DFT results

At the PBEsol ΔSCF on r²SCAN+rVV10 geometries level, a Cl atom (bonded to Ge of the surface) of the adsorbed product of the step MoO2Cl2 → MoO2Cl* + Cl* on bare (100)-oriented germanium surface with asymmetric dimers in a primitive (2×2) pattern (at a coverage of 0.78/nm²) (remark: not checked against measurements; the product may have lower forms) shows a Cl 2p3/2 binding energy shift relative to Cl bonded to Mo in gas-phase MoO₂Cl₂ of -3.58 eV. At the PBE0-D3(BJ)/SMD//B3LYP-D4 level, the reaction of Si(OH)₃-OPO(OH)₂ (phosphosilicate glass model cluster) with HF in water to break the Si–O bond (plus 3 explicit H2O, etchant conc. 1 M, proceeding associatively) (remark: this method missed its lab check; the change with temperature is unreliable) shows a base-10 logarithm of the per-bond Eyring rate in s⁻¹ at 80 °C and an etchant concentration of 1 mol L⁻¹ of 6.7. At the r²SCAN+rVV10 with HSE06 band edges level, a Feᵢ center in GeAsSe [Pnna] (growth conditions chosen to minimise the dopant's formation energy, Fe chemical potential -0.28 eV referenced to the element) (remark: a lower state may be missing; not checked against measurements) shows a midgap formation energy of 1.57 eV. At the r2SCAN level, an H atom (neighbours In at 1.81 Å (which has 4 O), In at 2.06 Å (5 O); nearest O at 2.66 and 2.74 Å) at interstitial H (charge -1; as H on metal; nearest metals In at 1.8 Å, In at 2.1 Å, Zn at 2.9 Å, In at 3.4 Å and In at 3.5 Å) in amorphous InGaZnO4 of low density (5.53 g/cm³) (remark: such values missed their lab check, which had only other elements; a learned potential made the glass; usually not the lowest form at this charge) shows a C_Q(²H) of 0.061 MHz and an EFG asymmetry parameter η of 0.24. At the r2SCAN level, iridium [Fm3̄m] (pure shear stress on the (001) plane in the [110] direction) shows a frequency of the softest non-translational phonon mode in a small supercell under 7% shear strain (negative values denote imaginary modes) of 2.09 THz. According to r2SCAN, a free-standing 1.85 nm diameter [100] nanowire of IrAl [Pm-3m] (60 atoms per repeat, as Al30Ir30, 300 K, current along the wire, by projection on atomic spheres) (remark: the k-mesh may miscount a channel) has a ballistic conductance fraction at undercoordinated sites of 60.0 %. According to transition-state theory on r²SCAN+rVV10, dimethylbis(methylcyclopentadienyl)hafnium adsorbed on hydroxylated m-ZrO₂(1̄11), bridging OH coverage 4.5 nm⁻² (10 Pa gas pressure, 1.33 nm² cell) (remark: not checked against measurements) has a log10 of the equilibrium fractional coverage of the molecular (non-dissociated) precursor state at 250 °C, ignoring its reactions of -4.0. At the r²SCAN + T-matrix and Boltzmann transport level, an Al(Ge) center in rutile germania [P4₂/mnm] (1×10²⁰ cm⁻³ of defects in the -1 charge state, neglecting phonon-carrier scattering) (remark: this method missed its lab check on dopants that give free carriers; the defect's scattering is probably a little low) shows a defect contribution to the mean phonon scattering rate at 1.5 THz of 0.081 ns⁻¹, a defect contribution to the mean phonon scattering rate at 2 THz of 0.23 ns⁻¹, a defect contribution to the mean phonon scattering rate at 3 THz of 1.0 ns⁻¹, a defect contribution to the mean phonon scattering rate at 4 THz of 4.0 ns⁻¹, a defect contribution to the mean phonon scattering rate at 6 THz of 36 ns⁻¹ and a defect contribution to the mean phonon scattering rate at 8 THz of 62 ns⁻¹. At the PBE0-D3(BJ)//ωB97X-D3(BJ) level, the gas-phase ion-pair formation e⁻ + Hf(EtCp)(NMe2)2 → Hf(NMe2)2⁺ + EtCp⁻ + e⁻ (remark: not checked against measurements) shows a 0 K thermochemical threshold energy of 8.23 eV. At the r²SCAN+rVV10 level, the etch step (*O)2Si(CH3)2 + HF(g) → (*O)SiF(CH3)2 + *OH (HF breaking the Si-O back bond) on amorphous SiO₂ with a surface Si-CH₃ density of 4.1 nm⁻² (reacting Si: initial d(Si-O) = 1.64, 1.65 Å, d(Si-C) = 1.84, 1.85 Å, 1.65 Å bond broken, 1.45 nm² supercell) (remark: one patch of a glass that a learned potential made; one site of one small amorphous model) shows a zero-point energy term ΔZPE in the reaction barrier from the adsorbed state of -0.04 eV, a ΔZPE (separated reactants → TS) of 0.02 eV and a ZPE(adsorbed reactant state) − ZPE(separated reactants) of 0.06 eV. According to transition-state theory on ωB97M(2)//PBE0-D3(BJ), the gas-phase reaction ZnMe(NEtMe) → ZnMe(NHMe) + C2H4 (remark: not checked against measurements) has a common logarithm of the unimolecular rate coefficient in the high-pressure limit (s⁻¹), 200 °C of -16.5, a common logarithm of the unimolecular rate coefficient in the high-pressure limit (s⁻¹), 300 °C of -11.2 and a common logarithm of the unimolecular rate coefficient in the high-pressure limit (s⁻¹), 400 °C of -7.6. At the transition-state theory on optB88-vdW//r²SCAN+rVV10 (no better than guessing on published processes) level, the initial uptake of MoCl5 after the inhibitor trimethoxy(propyl)silane (100 Pa; a layer with a one-molecule gap in each cell wherever it stays) on bare Cu(111) versus amorphous SiO2 with 4.1 OH per nm² (precursor at 10 Pa) (remark: r2SCAN+rVV10 missed its lab check on sticking probabilities; first steps on ideal surfaces, not a film's selectivity; one patch of a glass that a learned potential made; the slab has a lower form; this approach missed its lab check on selectivity; uptake on Cu(111) may be too high; uptake on SiO2 may be too low) shows a log10 of the ratio of the uptake rate on Cu(111) to that on SiO₂ at 250 °C of 2.3, a log10 of the ratio of the uptake rate on Cu(111) to that on SiO₂ at 400 °C of 2.9 and a log10 of the ratio of the uptake rate on Cu(111) to that on SiO₂ at 550 °C of 0.3.